DFT results

We ran r2SCAN meta-GGA on Ta6CN2 (space group C2/m) and found that its E_f is -0.87 eV per atom.